* Ag6SnF12 (R-3, No. 148): r2SCAN meta-GGA reaction energy for F2 evolution 3.37 eV per molecule, relative mass loss Δm/m0 for the first F2 release step 1.8 %